Simulation summary

monoclinic Au$_{2}$PdZn$_{5}$ (C2/m, No. 12), In-for-Pd substitution, on 1 of 4 sublattice sites; r2SCAN meta-GGA; substitution energy 1.92 eV
triclinic CrOs$_{2}$S$_{8}$W$_{5}$ (P1, No. 1); r2SCAN meta-GGA; density 10.59 g/cm³; mean distance to the nearest neighbour 2.342 Å; lattice constant a 6.308 Å; lattice constant b 6.382 Å; lattice constant c 6.437 Å; mean distance from W to its 5 nearest neighbours 2.477 Å
hexagonal AsPd$_{2}$Te (11-20) (P-6m2, No. 187), 7.9 Å slab; MGGAC; work function 5.07 eV
monoclinic GeN$_{4}$SiSn$_{2}$ (Cm, No. 8); DFT (PBEsol); longitudinal speed of sound in a polycrystal 6.209 km/s; transverse speed of sound in a polycrystal 3.739 km/s; elastic Debye temperature 521.5 K
orthorhombic Ga$_{2}$SSe$_{2}$ (Imm2, No. 44), neutral Se monovacancy, 45-atom simulation cell; HSE06 hybrid DFT; mean outward shift of the defect site's first shell of neighbours -0.121 Å; largest shift of a host atom 0.723 Å
θ-Al$_{2}$O$_{3}$ (C2/m, No. 12), Ge-for-Al substitution (4-fold site), on 1 of 24 sublattice sites; LC-ωPBE; calculated gap between filled and empty levels 7.082 eV; net spin moment of the cell 1 μB; largest spin moment on one atom 0.319 μB
La2Ni4AsPN2 (Amm2); MS1; density of states within about 0.4 eV of the Fermi level 0.618 states/eV per atom
Si4PN3 (C2/m); r2SCAN meta-GGA; formation energy -0.51 eV per atom